monoclinic hafnia [P2$_1$/c], pair made of a N dopant on an O site and a C dopant on an O site (NO–CO), charge +3, on the O site with 3 Hf at 2.04 to 2.14 Å, atom: N with 1 C at 1.18 Å and 3 Hf at 2.33 to 2.77 Å, part of the defect | HSE06 ΔSCF on r2SCAN geometries (remark: such values missed their lab check) | N 1s BE shift referenced to the nitrogen-on-oxygen defect with charge -1: 5.13 eV